First-principles data

[scalar-relativistic CCSD(T)] pair of neutral Sr and Zr atoms in vacuum, ΔE = E_pair − ΣE_atom, lowest electronic state identified (remark: not checked against measurements; less sure, as one determinant describes the pair poorly): interaction energy (2.4 Å apart) = 1.232 eV, interaction energy (2.6 Å apart) = 0.662 eV
[scalar-relativistic ωB97M-V] pair of neutral Ne and Cs atoms in vacuum, ΔE = E_pair − ΣE_atom, lowest electronic state identified (remark: not checked against measurements): interaction energy (0.2 Å apart) = 9725.3 eV, interaction energy (0.25 Å apart) = 5994.3 eV, interaction energy (0.3 Å apart) = 3982.8 eV, interaction energy (0.4 Å apart) = 1976.9 eV, interaction energy (0.45 Å apart) = 1430.5 eV, interaction energy (0.5 Å apart) = 1059.2 eV
[scalar-relativistic PBE0] an isolated pair of neutral F and Br atoms, lowest electronic state found, relative to the separate atoms (remark: not checked against measurements): interaction energy (0.15 Å apart) = 10462.7 eV, interaction energy (0.2 Å apart) = 6059.1 eV, interaction energy (0.25 Å apart) = 3886.3 eV, interaction energy (0.3 Å apart) = 2560.6 eV, interaction energy (0.35 Å apart) = 1739.2 eV, interaction energy (0.4 Å apart) = 1217.9 eV
[scalar-relativistic r2SCAN] an isolated pair of neutral Ca and Re atoms, lowest electronic state found, relative to the separate atoms (remark: not checked against measurements; lacks spin-orbit coupling, which matters here): interaction energy (1.6 Å apart) = 7.723 eV, interaction energy (1.8 Å apart) = 2.455 eV, interaction energy (2 Å apart) = 0.316 eV, interaction energy (2.2 Å apart) = -0.533 eV, interaction energy (2.4 Å apart) = -0.789 eV
[scalar-relativistic Hartree-Fock] an isolated pair of neutral Ca and As atoms, lowest electronic state found, relative to the separate atoms (remark: not checked against measurements): interaction energy (1.8 Å apart) = 7.096 eV, interaction energy (2 Å apart) = 3.785 eV, interaction energy (2.2 Å apart) = 1.830 eV, interaction energy (2.4 Å apart) = 0.464 eV
[scalar-relativistic MP2] pair of neutral V and Ir atoms in vacuum, ΔE = E_pair − ΣE_atom, lowest electronic state identified (remark: not checked against measurements; lacks spin-orbit coupling, which matters here; far from CCSD(T), as second order isn't enough): interaction energy (1.3 Å apart) = 20.50 eV, interaction energy (1.4 Å apart) = 7.853 eV, interaction energy (1.5 Å apart) = 0.392 eV, interaction energy (1.6 Å apart) = -2.999 eV
[scalar-relativistic Hartree-Fock] pair of neutral N and Hg atoms in vacuum, ΔE = E_pair − ΣE_atom, lowest electronic state identified (remark: not checked against measurements): interaction energy (1.1 Å apart) = 41.95 eV, interaction energy (1.2 Å apart) = 27.39 eV, interaction energy (1.3 Å apart) = 18.21 eV, interaction energy (1.4 Å apart) = 12.41 eV, interaction energy (1.5 Å apart) = 8.656 eV, interaction energy (1.6 Å apart) = 5.792 eV
[scalar-relativistic CCSD(T)] pair of neutral Zr and Sb atoms in vacuum, ΔE = E_pair − ΣE_atom, lowest electronic state identified (remark: not checked against measurements): interaction energy (1.5 Å apart) = 34.70 eV, interaction energy (1.6 Å apart) = 23.56 eV, interaction energy (2 Å apart) = 2.209 eV, interaction energy (2.2 Å apart) = -0.995 eV, interaction energy (2.4 Å apart) = -2.335 eV
[scalar-relativistic ωB97M-V] pair of neutral Br and Os atoms in vacuum, ΔE = E_pair − ΣE_atom, lowest electronic state identified (remark: not checked against measurements; lacks spin-orbit coupling, which matters here): interaction energy (1.1 Å apart) = 134.5 eV, interaction energy (1.2 Å apart) = 84.37 eV, interaction energy (1.3 Å apart) = 52.87 eV, interaction energy (1.4 Å apart) = 32.80 eV, interaction energy (1.5 Å apart) = 19.91 eV, interaction energy (1.6 Å apart) = 11.27 eV
[scalar-relativistic r2SCAN] an isolated pair of neutral Be and Rb atoms, lowest electronic state found, relative to the separate atoms (remark: not checked against measurements): interaction energy (0.8 Å apart) = 94.38 eV, interaction energy (0.9 Å apart) = 64.35 eV, interaction energy (1 Å apart) = 43.95 eV, interaction energy (1.1 Å apart) = 30.06 eV, interaction energy (1.2 Å apart) = 20.70 eV, interaction energy (1.3 Å apart) = 14.48 eV
[scalar-relativistic MP2] an isolated pair of neutral Ga and Tc atoms, lowest electronic state found, relative to the separate atoms (remark: not checked against measurements): interaction energy (0.7 Å apart) = 603.9 eV, interaction energy (0.8 Å apart) = 358.7 eV, interaction energy (0.9 Å apart) = 222.7 eV, interaction energy (1 Å apart) = 140.8 eV, interaction energy (1.1 Å apart) = 89.52 eV, interaction energy (1.2 Å apart) = 57.20 eV
[scalar-relativistic Hartree-Fock] an isolated pair of neutral Zr and Cd atoms, lowest electronic state found, relative to the separate atoms (remark: not checked against measurements): interaction energy (2.2 Å apart) = 3.069 eV, interaction energy (2.4 Å apart) = 1.506 eV, interaction energy (2.6 Å apart) = 0.699 eV, interaction energy (2.8 Å apart) = 0.302 eV